First-principles data

[r2SCAN] Ag at the coincidence interface of Rh(111) with Ta-terminated WC-type TaN(0001), one solute atom per 1.00 nm², matched at 16:13 surface cells, rotated by 13.9°, TaN strained by 1.5% and 1.5% (remark: not checked against measurements; an idealized interface, with no sites tried inside the TaN): segregation energy at the most stable site, relative to a substitutional site in bulk Rh (negative = favorable segregation) = -0.38 eV
[ωB97M-V/SMD//B3LYP-D4] aqueous cleavage of the Ge-Ge bond of Ge(OGeH3)2(GeH3)-GeH3 (a cluster model of germanium under its native oxide) by F⁻, 1 M etchant, +3 explicit H2O, direct reaction, no adduct formed (remark: this method missed its lab check; no saddle was found, so a constrained structure stands in for it): free energy of activation for step 1 (Ge-Ge bond rupture with Ge-F bond formation) relative to the separate reactants at 25 °C = 107.0 kJ mol⁻¹
[ωB97M-V/SMD//B3LYP-D4 with no outer waters] [Ce(NO2)(H2O)7]²⁺ in aqueous solution, distorted capped square antiprismatic, doublet, ligand bound by 2 O; ligand, in any protonation state: nitrite: lowest Wiberg bond order from Ce to the ligand's O = 0.26, WBI_max(Ce–O_ligand) = 0.29, lowest Ce–H2O bond order (Wiberg) = 0.29, largest Wiberg index between cerium and any aqua ligand = 0.31
[HSE06 on r2SCAN geometries] amorphous In-Ga-Zn oxide (In:Ga:Zn = 3:1:1), O atom (bonded to 3 In and 1 Zn; 3.11 Å from the defect) at an O vacancy (charge +2; the missing O was bonded to 2 In and 1 Ga; nearest metals Ga at 1.8 Å, In at 2.0 Å, In at 2.5 Å, In at 3.4 Å and Zn at 3.5 Å) (remark: such values missed their lab check; a learned potential made the glass; includes a lasting rearrangement of the glass): ¹⁷O quadrupolar coupling constant C_Q = 2.20 MHz